Calculated properties

We ran GGA-PBEsol on the (0001) facet of SnO2 (P3221) (t_film = 10.4 Å) and found that its EA is 5.58 eV. Experimentally, SnO2 (P42/mnm) has an electron affinity of 4.8 eV.